Relaxed structures from a DFT study of BOC(CH3)(CHC(CH3)(O)) adsorbed on Rh(100)

They can include metastable forms and reference structures, such as a clean host or a free molecule. Learned potentials proposed many of the starting structures, and made any amorphous part.

A slab (BC5H7O2Rh80), relaxed in rev-vdW-DF2 with the first 48 atoms held:
95
Lattice="10.7803 0 0 0 10.7803 0 0 0 25" pbc="T T F"
Rh 0 0 6
Rh 2.695 0 6
Rh 5.39 0 6
Rh 8.085 0 6
Rh 0 2.695 6
Rh 2.695 2.695 6
Rh 5.39 2.695 6
Rh 8.085 2.695 6
Rh 0 5.39 6
Rh 2.695 5.39 6
Rh 5.39 5.39 6
Rh 8.085 5.39 6
Rh 0 8.085 6
Rh 2.695 8.085 6
Rh 5.39 8.085 6
Rh 8.085 8.085 6
Rh 1.347 1.347 7.906
Rh 4.043 1.347 7.906
Rh 6.738 1.347 7.906
Rh 9.433 1.347 7.906
Rh 1.347 4.043 7.906
Rh 4.043 4.043 7.906
Rh 6.738 4.043 7.906
Rh 9.433 4.043 7.906
Rh 1.347 6.738 7.906
Rh 4.043 6.738 7.906
Rh 6.738 6.738 7.906
Rh 9.433 6.738 7.906
Rh 1.347 9.433 7.906
Rh 4.043 9.433 7.906
Rh 6.738 9.433 7.906
Rh 9.433 9.433 7.906
Rh 0 0 9.811
Rh 2.695 0 9.811
Rh 5.39 0 9.811
Rh 8.085 0 9.811
Rh 0 2.695 9.811
Rh 2.695 2.695 9.811
Rh 5.39 2.695 9.811
Rh 8.085 2.695 9.811
Rh 0 5.39 9.811
Rh 2.695 5.39 9.811
Rh 5.39 5.39 9.811
Rh 8.085 5.39 9.811
Rh 0 8.085 9.811
Rh 2.695 8.085 9.811
Rh 5.39 8.085 9.811
Rh 8.085 8.085 9.811
Rh 1.348 1.348 11.724
Rh 4.037 1.348 11.728
Rh 6.729 1.335 11.706
Rh 9.438 1.355 11.732
Rh 1.345 4.041 11.738
Rh 4.046 4.047 11.745
Rh 6.736 4.034 11.732
Rh 9.431 4.043 11.72
Rh 1.357 6.744 11.712
Rh 4.051 6.73 11.749
Rh 6.735 6.744 11.73
Rh 9.432 6.736 11.731
Rh 1.354 9.441 11.726
Rh 6.726 9.423 11.747
Rh 9.433 9.438 11.731
Rh 4.06 9.414 11.754
Rh 8.083 0.018 13.545
Rh 5.388 2.673 13.539
Rh 0.019 8.086 13.541
Rh 8.116 8.117 13.54
Rh 0.004 0.007 13.554
Rh 2.693 0.007 13.553
Rh 5.393 0.024 13.556
Rh 2.687 2.691 13.556
Rh 8.086 2.682 13.576
Rh 10.757 2.72 13.634
Rh 0.007 5.386 13.58
Rh 2.676 5.391 13.552
Rh 5.388 5.376 13.637
Rh 2.675 8.088 13.551
Rh 8.109 5.435 13.659
Rh 5.401 8.088 13.652
B 9.414 4.028 14.722
O 5.8 7.441 15.545
C 6.753 5.191 15.618
C 8.169 5.502 15.75
C 5.623 6.125 15.673
H 6.506 4.154 15.868
O 9.01 4.364 16.02
H 3.513 6.223 16.116
H 9.724 6.909 16.204
H 8.062 7.604 16.249
H 4.257 4.63 16.485
C 4.418 5.716 16.494
C 8.674 6.718 16.471
H 4.574 6.044 17.538
H 8.627 6.524 17.558

A slab (BC5H7O2Rh80), relaxed in rev-vdW-DF2 with the first 48 atoms held:
95
Lattice="10.7803 0 0 0 10.7803 0 0 0 25" pbc="T T F"
Rh 0 0 6
Rh 2.695 0 6
Rh 5.39 0 6
Rh 8.085 0 6
Rh 0 2.695 6
Rh 2.695 2.695 6
Rh 5.39 2.695 6
Rh 8.085 2.695 6
Rh 0 5.39 6
Rh 2.695 5.39 6
Rh 5.39 5.39 6
Rh 8.085 5.39 6
Rh 0 8.085 6
Rh 2.695 8.085 6
Rh 5.39 8.085 6
Rh 8.085 8.085 6
Rh 1.347 1.347 7.906
Rh 4.043 1.347 7.906
Rh 6.738 1.347 7.906
Rh 9.433 1.347 7.906
Rh 1.347 4.043 7.906
Rh 4.043 4.043 7.906
Rh 6.738 4.043 7.906
Rh 9.433 4.043 7.906
Rh 1.347 6.738 7.906
Rh 4.043 6.738 7.906
Rh 6.738 6.738 7.906
Rh 9.433 6.738 7.906
Rh 1.347 9.433 7.906
Rh 4.043 9.433 7.906
Rh 6.738 9.433 7.906
Rh 9.433 9.433 7.906
Rh 0 0 9.811
Rh 2.695 0 9.811
Rh 5.39 0 9.811
Rh 8.085 0 9.811
Rh 0 2.695 9.811
Rh 2.695 2.695 9.811
Rh 5.39 2.695 9.811
Rh 8.085 2.695 9.811
Rh 0 5.39 9.811
Rh 2.695 5.39 9.811
Rh 5.39 5.39 9.811
Rh 8.085 5.39 9.811
Rh 0 8.085 9.811
Rh 2.695 8.085 9.811
Rh 5.39 8.085 9.811
Rh 8.085 8.085 9.811
Rh 1.347 1.347 11.743
Rh 4.031 1.347 11.748
Rh 6.737 1.348 11.729
Rh 9.443 1.337 11.735
Rh 4.039 4.035 11.734
Rh 1.356 4.057 11.707
Rh 6.739 4.051 11.715
Rh 1.347 6.741 11.72
Rh 4.047 6.745 11.719
Rh 6.738 6.734 11.727
Rh 9.425 6.724 11.727
Rh 1.347 9.432 11.739
Rh 6.719 9.425 11.714
Rh 9.428 9.428 11.729
Rh 4.023 9.451 11.749
Rh 9.455 4.011 11.759
Rh 5.419 2.707 13.544
Rh 0.006 5.389 13.543
Rh 2.701 5.419 13.537
Rh 10.775 8.038 13.536
Rh 8.068 8.082 13.542
Rh 8.05 0.003 13.575
Rh 8.089 2.679 13.616
Rh 2.76 2.755 13.58
Rh 5.395 5.394 13.55
Rh 8.081 5.381 13.554
Rh 2.696 8.082 13.551
Rh 5.386 8.093 13.552
Rh 5.391 10.777 13.554
Rh 2.665 0.043 13.677
Rh 10.772 2.704 13.669
Rh 10.709 10.675 13.698
B 9.405 1.393 14.71
O 1.539 2.409 15.235
C 1.206 0.03 15.637
C 2.047 1.206 15.583
C 10.542 10.715 15.791
O 9.763 1.097 16.033
H 1.724 9.914 15.999
H 3.935 2.045 16.221
H 8.925 9.376 16.241
H 10.542 8.607 16.287
C 3.22 1.274 16.538
C 9.979 9.525 16.516
H 3.741 0.308 16.599
H 2.842 1.534 17.543
H 10.027 9.714 17.604

A slab (BC5H7O2Rh80), relaxed in rev-vdW-DF2 with the first 48 atoms held:
95
Lattice="10.7803 0 0 0 10.7803 0 0 0 25" pbc="T T F"
Rh 0 0 6
Rh 2.695 0 6
Rh 5.39 0 6
Rh 8.085 0 6
Rh 0 2.695 6
Rh 2.695 2.695 6
Rh 5.39 2.695 6
Rh 8.085 2.695 6
Rh 0 5.39 6
Rh 2.695 5.39 6
Rh 5.39 5.39 6
Rh 8.085 5.39 6
Rh 0 8.085 6
Rh 2.695 8.085 6
Rh 5.39 8.085 6
Rh 8.085 8.085 6
Rh 1.347 1.347 7.906
Rh 4.043 1.347 7.906
Rh 6.738 1.347 7.906
Rh 9.433 1.347 7.906
Rh 1.347 4.043 7.906
Rh 4.043 4.043 7.906
Rh 6.738 4.043 7.906
Rh 9.433 4.043 7.906
Rh 1.347 6.738 7.906
Rh 4.043 6.738 7.906
Rh 6.738 6.738 7.906
Rh 9.433 6.738 7.906
Rh 1.347 9.433 7.906
Rh 4.043 9.433 7.906
Rh 6.738 9.433 7.906
Rh 9.433 9.433 7.906
Rh 0 0 9.811
Rh 2.695 0 9.811
Rh 5.39 0 9.811
Rh 8.085 0 9.811
Rh 0 2.695 9.811
Rh 2.695 2.695 9.811
Rh 5.39 2.695 9.811
Rh 8.085 2.695 9.811
Rh 0 5.39 9.811
Rh 2.695 5.39 9.811
Rh 5.39 5.39 9.811
Rh 8.085 5.39 9.811
Rh 0 8.085 9.811
Rh 2.695 8.085 9.811
Rh 5.39 8.085 9.811
Rh 8.085 8.085 9.811
Rh 1.356 1.333 11.731
Rh 4.043 1.349 11.735
Rh 6.728 1.341 11.735
Rh 9.431 1.351 11.717
Rh 1.33 4.033 11.698
Rh 4.044 4.046 11.717
Rh 6.753 4.034 11.707
Rh 9.428 4.046 11.726
Rh 6.728 6.747 11.736
Rh 9.433 6.738 11.734
Rh 4.028 6.754 11.739
Rh 6.729 9.442 11.728
Rh 9.433 9.428 11.726
Rh 1.357 6.752 11.75
Rh 1.364 9.432 11.755
Rh 4.038 9.428 11.761
Rh 10.762 0.002 13.548
Rh -0.001 2.698 13.548
Rh 2.684 2.714 13.529
Rh 5.4 2.723 13.536
Rh 8.087 2.698 13.55
Rh -0.001 5.378 13.543
Rh 8.078 5.387 13.549
Rh 8.104 10.779 13.545
Rh 5.472 0.009 13.604
Rh 2.642 0.053 13.606
Rh 2.698 5.352 13.556
Rh 5.39 5.383 13.594
Rh 5.372 8.069 13.622
Rh 8.078 8.088 13.553
Rh 10.753 8.086 13.55
Rh 2.64 8.029 13.866
B 4.108 6.601 14.724
O 4.104 0.013 15.266
C 2.85 8.922 15.838
C 4.121 9.619 15.836
C 2.65 7.522 15.998
H 1.979 9.579 15.969
O 3.792 6.698 16.091
H 1.222 5.937 16.239
H 6.184 9.779 16.419
H 0.556 7.581 16.491
C 1.435 6.938 16.643
C 5.259 9.294 16.754
H 5.407 8.213 16.857
H 1.625 6.836 17.727
H 4.994 9.694 17.752

A slab (BC5H7O2Rh80), relaxed in rev-vdW-DF2 with the first 48 atoms held:
95
Lattice="10.7803 0 0 0 10.7803 0 0 0 25" pbc="T T F"
Rh 0 0 6
Rh 2.695 0 6
Rh 5.39 0 6
Rh 8.085 0 6
Rh 0 2.695 6
Rh 2.695 2.695 6
Rh 5.39 2.695 6
Rh 8.085 2.695 6
Rh 0 5.39 6
Rh 2.695 5.39 6
Rh 5.39 5.39 6
Rh 8.085 5.39 6
Rh 0 8.085 6
Rh 2.695 8.085 6
Rh 5.39 8.085 6
Rh 8.085 8.085 6
Rh 1.347 1.347 7.906
Rh 4.043 1.347 7.906
Rh 6.738 1.347 7.906
Rh 9.433 1.347 7.906
Rh 1.347 4.043 7.906
Rh 4.043 4.043 7.906
Rh 6.738 4.043 7.906
Rh 9.433 4.043 7.906
Rh 1.347 6.738 7.906
Rh 4.043 6.738 7.906
Rh 6.738 6.738 7.906
Rh 9.433 6.738 7.906
Rh 1.347 9.433 7.906
Rh 4.043 9.433 7.906
Rh 6.738 9.433 7.906
Rh 9.433 9.433 7.906
Rh 0 0 9.811
Rh 2.695 0 9.811
Rh 5.39 0 9.811
Rh 8.085 0 9.811
Rh 0 2.695 9.811
Rh 2.695 2.695 9.811
Rh 5.39 2.695 9.811
Rh 8.085 2.695 9.811
Rh 0 5.39 9.811
Rh 2.695 5.39 9.811
Rh 5.39 5.39 9.811
Rh 8.085 5.39 9.811
Rh 0 8.085 9.811
Rh 2.695 8.085 9.811
Rh 5.39 8.085 9.811
Rh 8.085 8.085 9.811
Rh 6.728 1.343 11.729
Rh 9.427 1.345 11.73
Rh 1.35 1.351 11.743
Rh 4.032 4.03 11.74
Rh 6.737 4.046 11.719
Rh 9.431 4.043 11.733
Rh 1.346 4.054 11.74
Rh 1.348 6.747 11.725
Rh 4.06 6.723 11.699
Rh 6.74 6.744 11.725
Rh 9.419 6.733 11.706
Rh 1.346 9.445 11.736
Rh 4.038 9.443 11.741
Rh 6.737 9.435 11.738
Rh 9.435 9.439 11.743
Rh 4.024 1.356 11.755
Rh 8.07 2.698 13.547
Rh 2.713 5.425 13.54
Rh 5.397 5.398 13.547
Rh 8.087 5.393 13.549
Rh 10.763 5.423 13.54
Rh 5.385 8.081 13.545
Rh 8.071 0.001 13.554
Rh 2.757 2.729 13.622
Rh 5.417 2.698 13.552
Rh 10.756 2.699 13.58
Rh 2.711 8.077 13.581
Rh 8.09 8.081 13.551
Rh 10.775 8.084 13.594
Rh 5.391 10.778 13.562
Rh 0.003 0.025 13.663
Rh 2.674 0.019 13.717
B 1.351 9.223 14.706
O 1.868 3.048 15.437
C 0.67 0.954 15.567
C 0.704 2.43 15.614
C 1.935 0.184 15.751
O 1.571 9.595 16.019
H 10.605 0.53 16.134
H 10.46 4.207 16.291
H 3.332 1.646 16.54
H 9.52 2.692 16.502
C 10.524 3.138 16.544
H 3.893 10.724 16.598
C 3.025 0.609 16.702
H 0.124 3.053 17.579
H 2.638 0.499 17.733

A slab (BC5H7O2Rh80), relaxed in rev-vdW-DF2 with the first 48 atoms held:
95
Lattice="10.7803 0 0 0 10.7803 0 0 0 25" pbc="T T F"
Rh 0 0 6
Rh 2.695 0 6
Rh 5.39 0 6
Rh 8.085 0 6
Rh 0 2.695 6
Rh 2.695 2.695 6
Rh 5.39 2.695 6
Rh 8.085 2.695 6
Rh 0 5.39 6
Rh 2.695 5.39 6
Rh 5.39 5.39 6
Rh 8.085 5.39 6
Rh 0 8.085 6
Rh 2.695 8.085 6
Rh 5.39 8.085 6
Rh 8.085 8.085 6
Rh 1.347 1.347 7.906
Rh 4.043 1.347 7.906
Rh 6.738 1.347 7.906
Rh 9.433 1.347 7.906
Rh 1.347 4.043 7.906
Rh 4.043 4.043 7.906
Rh 6.738 4.043 7.906
Rh 9.433 4.043 7.906
Rh 1.347 6.738 7.906
Rh 4.043 6.738 7.906
Rh 6.738 6.738 7.906
Rh 9.433 6.738 7.906
Rh 1.347 9.433 7.906
Rh 4.043 9.433 7.906
Rh 6.738 9.433 7.906
Rh 9.433 9.433 7.906
Rh 0 0 9.811
Rh 2.695 0 9.811
Rh 5.39 0 9.811
Rh 8.085 0 9.811
Rh 0 2.695 9.811
Rh 2.695 2.695 9.811
Rh 5.39 2.695 9.811
Rh 8.085 2.695 9.811
Rh 0 5.39 9.811
Rh 2.695 5.39 9.811
Rh 5.39 5.39 9.811
Rh 8.085 5.39 9.811
Rh 0 8.085 9.811
Rh 2.695 8.085 9.811
Rh 5.39 8.085 9.811
Rh 8.085 8.085 9.811
Rh 1.366 1.329 11.694
Rh 9.426 1.348 11.738
Rh 4.068 1.364 11.741
Rh 1.339 4.047 11.717
Rh 4.034 4.046 11.729
Rh 4.044 6.734 11.724
Rh 6.74 6.726 11.727
Rh 9.414 6.717 11.742
Rh 1.35 6.752 11.705
Rh 1.345 9.427 11.722
Rh 4.04 9.438 11.717
Rh 6.745 9.428 11.728
Rh 9.431 9.421 11.734
Rh 6.747 1.361 11.755
Rh 6.74 4.039 11.757
Rh 9.406 4.029 11.756
Rh 2.695 0.003 13.548
Rh 0.057 2.684 13.548
Rh 2.688 2.688 13.529
Rh 2.653 5.406 13.532
Rh 2.688 8.088 13.546
Rh 5.388 8.108 13.537
Rh 10.778 8.072 13.546
Rh 8.092 10.733 13.548
Rh 0.017 10.774 13.539
Rh 5.392 10.771 13.549
Rh 5.361 2.675 13.618
Rh 10.757 5.396 13.592
Rh 5.351 5.503 13.576
Rh 8.083 8.053 13.559
Rh 8.185 2.565 13.846
Rh 8 5.27 13.799
B 9.621 4.095 14.725
O 5.528 4.248 15.151
C 6.845 4.366 15.558
C 7.337 2.987 15.778
C 8.686 2.648 16.02
H 6.57 2.253 16.054
O 9.61 3.703 16.072
H 10.105 1.072 16.328
H 6.622 6.371 16.351
H 8.399 0.603 16.611
C 9.135 1.411 16.722
C 7.042 5.402 16.652
H 8.104 5.524 16.895
H 6.51 5.056 17.558
H 9.265 1.64 17.795
